DFT results

HfZr3Sn2 [P-4m2]; r2SCAN; D(EF) 0.66 per eV per atom